Q: What does PET-OMat-S (machine-learned potential) give for the (0001) surface of D019 WCo3 (space group P63/mmc) (8.2 Å film)?
A: The surface energy γ is 2.63 J m-2.

Q: What does GFN1-xTB (tight binding) give for cubic AlGa3P4 (space group P-43m, cubic)?
A: The excess enthalpy over a mechanical mixture of F-43m AlP and F-43m GaP is -34.48 meV/atom.

Q: What does DFT-PBEsol give for Hf2CoCuGe2 (space group R3m)?
A: The calculated width of the largest electronic gap close to E_F is 0.810 eV and the calculated energy gap between occupied and unoccupied states is 0.810 eV.

Task: estimate the PET-MAD-S 1.6 (machine-learned potential) result for the (10-10) surface of Pt2Al3 (space group P-3m1) (3.6 Å film).
Answer: surface energy γ 2.06 J m-2

Q: What does r²SCAN+rVV10 give for neutral interstitial Zr in orthorhombic ZrO2 (space group Pbcn, orthorhombic) (24-site supercell)?
A: The net μ_spin per cell is 2 μB and the largest on-site spin moment is 0.653 μB.

Q: What does DFT-PBEsol give for cubic VCo2Sn (space group Fm-3m, cubic)?
A: The cell parameter a is 5.935 Å, the density is 9.134 g/cc, the mean nearest-neighbour (NN) spacing is 2.570 Å and the mean nearest-neighbour (NN) distance of vanadium for a coordination number of 8 is 2.570 Å.
In experiments on VCo2Sn (Fm-3m), a = 5.96 Å (L2_1 Heusler).

Q: What does PW91 give for the tetragonal CaBe2Ge2 (100) surface (space group P4/nmm, tetragonal) (t_film = 6.0 Å)?
A: The work function Φ is 4.19 eV.

Task: estimate the r²SCAN+rVV10 result for P substituting for Se (next to 3 Bi and 3 Sb) in monoclinic BiSb3Se3Te3 (space group Cm, monoclinic) (site fraction 1/9).
Answer: calculated energy gap between occupied and unoccupied states 0.000 eV

Q: What does optB88-vdW give for monoclinic Al2In4N3P3 (space group Cm, monoclinic)?
A: The electronic density of states near the Fermi level (within about 0.4 eV) is 0.109 states/eV per atom.

Task: estimate the HSE06@PBE result for Ga4TeSeS2 (space group Pm).
Answer: calculated band gap 1.66 eV

Q: What does PET-OMat-S (machine-learned potential) give for CaFe2PAs (space group I4mm) (remark: without LO-TO splitting)?
A: The highest optical phonon frequency at Γ is 400 cm-1.

Task: estimate the revPBE+D3(BJ) result for the rhombohedral MgCdSe2 (11-20) surface (space group R3m, rhombohedral) (t_film = 8.5 Å).
Answer: conduction band minimum below the vacuum level 3.85 eV

Task: estimate the DFT-PBE result for the wurtzite SiC (10-10) surface (H-terminated 10.7 Å slab).
Answer: calculated band gap 2.76 eV
Experimentally, bulk SiC (2H, P63mc) has a band gap of 3.2 eV.

Task: estimate the PBE+D3(BJ) result for a free-standing 2D crystal of 1T-SnSSe (3-layer slab).
Answer: mean nearest-neighbour (NN) spacing 2.642 Å, thickness between the outermost atoms 14.97 Å and average interlayer distance d 5.947 Å

Task: estimate the DFT-PBEsol result for monoclinic TiSiN2O (space group Cc, monoclinic).
Answer: shortest interatomic distance d_min 1.637 Å

Task: estimate the MACE-MPA-0 (machine-learned potential) result for monoclinic YNbO4 (space group P2/c, monoclinic).
Answer: lowest q = 0 optical phonon frequency ν_opt (minus sign if imaginary) 128.5 cm-1